Calculated properties

orthorhombic Hf3NbNi2 in Fmm2, orthorhombic | PET-OMat-S (machine-learned potential) | modulus of rigidity (Hill average) 34.35 GPa | Hill-averaged Young's modulus 95.02 GPa | Poisson's ratio (Hill) 0.383 | longitudinal wave velocity of the polycrystalline aggregate 3.899 km s⁻¹ | transverse sound velocity v_t of the polycrystalline aggregate 1.697 km s⁻¹ | Debye temperature (elastic) 220.6 K
rhombohedral Ga2O3 in R-3, rhombohedral | PBEsol | modulus of rigidity (Hill average) 86.14 GPa | Hill-averaged Young's modulus 222.0 GPa | second-order elastic constant C11 367.6 GPa | second-order elastic constant C12 149.7 GPa | second-order elastic constant C13 84.98 GPa; vs lab value: Ga2O3 (β, C2/m): shear modulus 88 GPa (single crystal), Young's modulus 261 GPa (single crystal, nanomechanical resonators)
trigonal SrPbS2O8 in P-3m1, trigonal | MACE-MPA-0 (machine-learned potential) | modulus of rigidity (Hill average) 11.78 GPa | Hill-averaged Young's modulus 32.40 GPa | second-order elastic constant C11 67.35 GPa | second-order elastic constant C12 34.26 GPa | second-order elastic constant C13 28.16 GPa | second-order elastic constant C33 75.22 GPa
tetragonal ordered Ga0.2Al0.8N in I-4, tetragonal | PBEsol | modulus of rigidity (Hill average) 115.7 GPa | Hill-averaged Young's modulus 290.6 GPa | second-order elastic constant C11 321.9 GPa | second-order elastic constant C12 116.4 GPa | second-order elastic constant C13 155.3 GPa | second-order elastic constant C33 283.5 GPa